We ran rev-vdW-DF2 on H2 adsorbed on Ru(0001) precovered with 1.9 dmpd per nm² (1.59 nm² cell, dmpd: 2,4-dimethylpentadienyl) (remark: an adsorbed state may be short-lived) and found that its shortest interfacial H–Ru bond, adsorbate H to surface Ru is 1.70 Å and its d(H–H) in the adsorbate is 0.97 Å.